First-principles data

VRh7 [Fm-3m]; hybrid DFT (HSE06); incompressibility 293 GPa
InGaPAs [R3m], -1.5% biaxial strain in the (0001) plane; hybrid DFT (HSE06); calculated VBM–CBM gap 0.9 eV
BeCd2Te3 [Cc]; hybrid DFT (HSE06); calculated VBM–CBM gap 2.3 eV
Ti4Pt4Pb3Si [Amm2]; PET-OMAD-S (machine-learned potential) (remark: without LO-TO splitting); highest-frequency Γ mode without LO–TO splitting 326 1/cm
ZrTe2S6 [C2/m], -3% (001) biaxial strain; HSE06+D3(BJ) (remark: without LO-TO splitting); highest-frequency Γ mode without LO–TO splitting 337 1/cm
LaY2Ga [P4/mmm]; PET-MAD-S 1.6 (machine-learned potential); cell volume per atom 29 Å3/atom
Na3Au3H4F2 [Cm]; HISS; calculated minimum direct energy gap 3.354 eV
In4BAs2PSb2 [Cm]; mBEEF (remark: doubtful: it includes the strain energy of another functional's geometry); ΔE_mix vs. Cm In4BAs3Sb2 and Cm In4BP3Sb2 3.791 meV/atom
triiron silicide [Fm-3m], -2.4% uniaxial strain parallel to [110]; hybrid DFT (HSE06); DOS within ~0.2 eV of E_F 0.241 states/eV per atom; spin polarization ratio near the Fermi energy -1.80 %; largest local magnetic moment (spin contribution) 2.940 μ_B [measured: unstrained Fe3Si (DO3, Fm-3m): ordered moment 2.3 μB (for Fe, B site, neutron diffraction)]
AsSeBr [P63mc]; r²SCAN+D3(BJ); m_h* (harmonic average over directions) 0.756 m₀
Ba4Li3AgAs4 [Imm2]; PET-OMat-S+D3(BJ) (machine-learned potential); Hill shear modulus 30.59 GPa; VRH Young's modulus 73.89 GPa; Voigt-Reuss-Hill Poisson ratio ν_VRH 0.208; polycrystalline longitudinal sound velocity 4.037 km s⁻¹; polycrystalline transverse sound velocity 2.452 km s⁻¹; θ_D^el 270.2 K
SnGe3S4 [Pm], +1.2% (001) biaxial strain; r²SCAN+rVV10; cell volume per atom 22 Å3/atom
Ti2InC [R3m]; HSE12s; calculated VBM–CBM gap 0.0 eV [measured: Ti2InC (P63/mmc): band gap 0 eV (a metal, no gap)]
Cu2AuAsSe4 [I-42m]; hybrid DFT (HSE06) (remark: doubtful: the cell and its end members may not have kept one structure); ΔE_mix vs. I-42m Cu3AsSe4 and I-42m Au3AsSe4 -9.584 meV/atom
Mo3AlGa2Sb3 [Fmm2], -0.8% biaxial strain in the (100) plane; r²SCAN+SOC; cell volume per atom 17 Å3/atom
Nb2AgC [R-3m]; DFT (LDA); cell volume per atom 15 Å3/atom
MgBeGe2P4 [I-4]; PBEsol+D3(BJ); electron band mass 0.24 m₀
Al7As5Sb2 [R3m]; DFT (PBEsol) (remark: without LO-TO splitting); highest-frequency Γ mode without LO–TO splitting 376 1/cm
S [Cmme]; DFT (LDA) (remark: doubtful: it relaxed to a cell whose proportions differ from the given one's by over 8%); frequency of the lowest Γ-point optical mode (negative values denote imaginary frequencies) 77.96 1/cm
Bi2Se3 [P21/m], -1.5% biaxial strain in the (100) plane; BLYP; strain energy 2.248 meV/atom; half-trace of the in-plane stress tensor (compression negative) -0.664 GPa
MgCd3Te2S2 [Fmm2]; HSEsol; polycrystalline longitudinal sound velocity 3.838 km s⁻¹; polycrystalline transverse sound velocity 1.813 km s⁻¹; θ_D^el 198.9 K
Pd3Mg [I4/mmm]; DFT (r2SCAN) (remark: without LO-TO splitting); highest-frequency Γ mode without LO–TO splitting 254 1/cm
AgInSn [I4mm]; hybrid DFT (HSE06); cell volume per atom 23 Å3/atom
ScGaAl2N4 [P-42m], -1.5% uniaxial strain parallel to [001]; AM05; strain energy 0.964 meV/atom; tension-positive uniaxial stress -1.688 GPa
NbVCu2Ge4 [P4mm]; PET-OMAD-S (machine-learned potential) (remark: without LO-TO splitting); highest-frequency Γ mode without LO–TO splitting 271 1/cm
MgCd2Se3 [P63mc]; rSCAN; calculated VBM–CBM gap 1.5 eV
NbRh7 [Fm-3m]; OFR2; DOS within ~0.2 eV of E_F 0.979 states/eV per atom
GaAl2P3 [P3m1], -2.4% (0001) biaxial strain; DFT (PBEsol); calculated minimum direct energy gap 2.284 eV
Ir2Co4AlGa5 [I4/mmm]; DFT (r2SCAN); net magnetization 0.2 μB per atom
Sr2Al3Sn [R-3m]; DFT (LDA); ΔH_f -0.4 eV atom⁻¹
MoPt2 [Immm], -1.5% uniaxial strain parallel to [100]; hybrid DFT (HSE06); calculated VBM–CBM gap 0.0 eV
GaAl2N3 [I-4m2]; DFT (PBEsol); cell volume per atom 11 Å3/atom